When a nanosheet of germanium phosphide (GeP) is calculated with HSE, the theoretical band gap is 2.34 eV.